Simulation summary

S grain boundary diffusion along the Σ9 (221)[1-10] symmetric tilt boundary in fcc Rh
functional: r2SCAN
remark: this method missed its lab check
Em of the S–vacancy complex on Rh sites, ∥ [1-10]: 0.96 eV
Em of the S–vacancy complex on Rh sites, ∥ [11-4]: 1.40 eV
Em of the S interstitial/interstitialcy along [1-10]: 0.75 eV